| formula | case | functional | result |
|---|---|---|---|
| [Hf(C6H4O2)(H2O)6]2+ cation in aqueous media | dodecahedral, singlet, ligand bound by 2 phenolic O; ligand, in any protonation state: catecholate | ωB97M-V/SMD//B3LYP-D4 with no outer waters | intrinsic atomic orbital charge on Hf 1.78 e; intrinsic atomic orbital charge on the catecholate ligand -1.08 e; mean intrinsic atomic orbital charge per water ligand 0.22 e; intrinsic atomic orbital charge on the most positive H 0.448 e |
| [Hf(C2H4NO2)(OH)2(H2O)3]⁺ in aqueous solution | pentagonal bipyramidal, singlet, ligand bound by 1 amine N and 1 carboxyl O; ligand, in any protonation state: glycinate | ωB97M-V/SMD//B3LYP-D4 with no outer waters | intrinsic atomic orbital charge on Hf 1.70 e; intrinsic atomic orbital charge on the glycinate ligand -0.40 e; mean intrinsic atomic orbital charge per hydroxide ligand -0.46 e; mean intrinsic atomic orbital charge per water ligand 0.20 e; intrinsic atomic orbital charge on the most positive H 0.444 e |